Calculated properties

the gas-phase reaction [GaH2Br]2 → 2 GaH2Br / a collision-limit estimate on r²SCAN-D4//PBE0-D3(BJ) (remark: not checked against measurements) / log10 of an upper bound on the high-pressure rate constant in s⁻¹ at 200 °C: 6.3 / log10 of an upper bound on the high-pressure rate constant in s⁻¹ at 300 °C: 8.3 / log10 of an upper bound on the high-pressure rate constant in s⁻¹ at 400 °C: 9.7
lone indium atom on a free-standing one-layer GaSe membrane with one missing Se atom in the top face / HSE06+rVV10 on r²SCAN+rVV10 geometries (remark: not checked against measurements) / E_a for penetration of the sheet from above, from the landing site: 1.77 eV / out-of-plane diffusion barrier across the sheet from the bottom side, from the landing site: 1.52 eV
reaction NiCp2* → Ni(cyclo[CCHCHCHCH])(Cp)* + H* on Ni(111) / RPBE//rev-vdW-DF2 / reaction barrier measured from the adsorbed reactant: 1.05 eV / apparent activation barrier, referenced to the gas-phase reactant: 1.10 eV
gas-phase reaction TiCp(OMe)3 + H2 → TiH(OMe)3 + CpH / transition-state theory on CCSD(T)//PBE0-D3(BJ) (remark: not checked against measurements) / lg(k′/s⁻¹) at 200 °C and 100 Pa coreactant partial pressure, pseudo-first-order: -18.6 / lg(k′/s⁻¹) at 300 °C and 100 Pa coreactant partial pressure, pseudo-first-order: -14.7 / lg(k′/s⁻¹) at 400 °C and 100 Pa coreactant partial pressure, pseudo-first-order: -11.9
Al(acac)(CH3)2 adsorbed on Al-terminated θ-CuAl2(001), acac: acetylacetonate / rev-vdW-DF2 (remark: this method missed its lab check on binding energies) / Gibbs adsorption energy within the harmonic approximation at 200 °C and 10 Pa: -0.36 eV / Gibbs adsorption energy within the harmonic approximation at 300 °C and 10 Pa: -0.02 eV / Gibbs adsorption energy within the harmonic approximation at 400 °C and 10 Pa: 0.31 eV
(2,4-dimethylpentadienyl)(ethylcyclopentadienyl)ruthenium adsorbed on TiN(111), with a full layer of O in the places of the next N, associative (non-dissociative) adsorption at 1.08 nm⁻² / rev-vdW-DF2 (remark: an idealized termination; a bond of the surface opens) / d_min(Ru_ads-Ti_surf): 2.79 Å
anatase TiO2 with 1 Sn for Ti in 16 formula units, stress-free, space group P-4m2, the ideal anatase cell's axes a ≤ b / r²SCAN+rVV10 (remark: this method missed its lab check) / frequency of the soft mode polarized along a: 243 cm-1 / frequency of the soft mode polarized along b: 243 cm-1 / soft-mode frequency along the c axis: 329 cm-1 / soft-mode fraction of the ionic dielectric constant along a: 0.64 / soft-mode fraction of the ionic dielectric constant along b: 0.64 / soft-mode fraction of the ionic dielectric constant along c: 0.69
amorphous SiO₂ with 4.1×10¹⁴ OH/cm², reaction O-[C3H9Si]* + WF6 → O-WF5* + [C3H9Si]F at a full inhibitor layer of (dimethylamino)trimethylsilane (bound by SiMe3(NMe2) + H* → SiC3H9* + C2H7N; 2.8 per nm²), less one molecule per cell,, 1.45 nm² of surface per supercell / HSE06-D3(BJ)//r²SCAN+rVV10 (remark: not checked against measurements; one patch of a glass that a learned potential made; the slab has a lower form) / transition-state energy referenced to the reactants at infinite separation: 1.69 eV / activation barrier from the adsorbed state: 2.16 eV / reaction energy before product desorption, relative to the separated reactants: -0.67 eV / reaction energy from the separated reactants to the separated products: -0.14 eV